DFT results

r²SCAN run on SnBi (I-4m2) finished: V/N = 31 A^3/atom
GGA-PBE run on TiVCo2Si2 (Pmc21), -2.4% uniaxial strain along [001] finished: maximum distance from Co to its first-shell neighbors = 2.773 Å, mean ε_trans = 0.703 %
GFN1-xTB (tight binding) run on SnSi5C6 (P3m1, No. 156), under 4.5 GPa finished: harmonic average of the effective mass of holes over crystal directions = 1.232 m0
GFN1-xTB (tight binding) run on Al6PAs5 (Cm, No. 8) finished: compression modulus = 68 GPa